Calculated properties

| crystal | system | theory | remark | E_seg relative to a bulk RuAl interstitial site (negative = bound) [eV] |
|---|---|---|---|---|
| F interstitial at the coincidence-site-lattice interface between RuAl(110) and N-terminated TiN(111) | most stable interstitial site that displaces no host atom, one solute atom per 1.64 nm², matched at 13:21 surface cells, rotated by 11.3°, TiN strained by 1.7% and -1.2% | r²SCAN | not checked against measurements; an idealized interface, with no sites tried inside the TiN; a lower, rearranged form isn't counted | -1.70 |